RPBE//r2SCAN+rVV10 predicts that a neutral Ga atom on Si's site in bare Si(001)-2×1 surface (surface supercell of 2.36 nm²) (remark: r2SCAN+rVV10 missed its lab check; includes a rearrangement of the surface; may include the trapping of the dopant's carrier) has a segregation energy from layer 9 to layer 4 (beneath a dimer row), negative if favorable of -0.22 eV.